## HfO2 (space group Pca21), F on O's site next to N on O's site, charge +1, spin 1/2, on the O site with 3 Hf at a mean 2.10 Å and the O site with 3 Hf at a mean 2.10 Å, about C1 symmetry, nucleus: F with 3 Hf at 2.13 to 2.34 Å, part of the defect, 2.86 Å from the atom with the most spin
r2SCAN on HSE06 geometries results
remark: the electron may be partly the host's own
net spin on the atom (in its Voronoi cell): -0.002 electrons